| formula | symmetry | case | functional | remark | result |
|---|---|---|---|---|---|
| the aqueous cleavage of the Si-O bond of Si(CH3)3-OSiH3 (a cluster model of a low-k organosilicate) by F⁻ with NH4⁺ | - | 3 further explicit waters, etchant at 1 mol/L, its parts already together, associative path | B3LYP-D4/C-PCM | this method missed its lab check | rise in G at 25 °C evaluated between the same two points as the ωB97M-V barrier 94.6 kJ/mol |
| aluminum | Fm-3m, No. 225 | Ru_Al + N_i defect complex, 108-site supercell | PBEsol on rescaled r²SCAN geometries | not checked against measurements; takes r2SCAN's k-mesh correction, which is too large for this functional; may not be converged with the k-mesh; only an order of magnitude, with no vibrational entropy | log₁₀ K_eq for the pairing reaction X + Y ⇌ XY at 100 °C (dilute limit, concentrations normalized per host atom) 2.3; log₁₀ K_eq for the pairing reaction X + Y ⇌ XY at 400 °C (dilute limit, concentrations normalized per host atom) 1.8 |